First-principles data

| formula | system | functional | remark | result |
|---|---|---|---|---|
| amorphous Si3N4 surface with 4.3 NH2 nm⁻² and 4.3 NH nm⁻² | reaction N-H* + Hf(NMe2)4 → N-Hf(NMe2)3* + HNMe2 (Hf(NMe2)4 = tetrakis(dimethylamido)hafnium) at a full inhibitor layer of CF3COOH (bound by CF3COOH + NH2* → C2O2F3* + NH3; 3.4 per nm²), 1.16 nm² cell, gas at 10 Pa | transition-state theory on HSE06-D3(BJ)//r2SCAN+rVV10 | not checked against measurements; its edge-sharing tetrahedra may be unusually reactive; one patch of a glass that a learned potential made; the slab has a lower form; with estimated vibrations | log₁₀ of the net reaction rate per surface site (s⁻¹) at 150 °C, side reactions ignored -19.5; log₁₀ of the net reaction rate per surface site (s⁻¹) at 250 °C, side reactions ignored -17.0; log₁₀ of the net reaction rate per surface site (s⁻¹) at 350 °C, side reactions ignored -15.3 |
| missing O atom with N added, near the boundary of amorphous Al2O3 on amorphous In3GaZn2O8 | 0.4 Å into the amorphous Al2O3 from interface 2 | TASK | one site in one model; a metastable level in HSE06; the same calculation in HSE06 missed its lab check | Fermi level above the amorphous In3GaZn2O8 VBM at which charge states 0 and -1 have equal formation energy 0.58 eV |